First-principles data

Crystal & Symmetry & Functional & Static refractive index n(0) & Clamped-ion dielectric permittivity ε(∞) & n at 589 nm & Long-wavelength refractive-index anisotropy & Birefringence at a wavelength of 589 nm & Abbe number (ν_d) \\
\hline
C9H7BrO2 & P1 & r2SCAN+rVV10 shifted to the HSE06 gap & 1.81 & 3.28 & 1.86 & 0.315 & 0.371 & 21 \\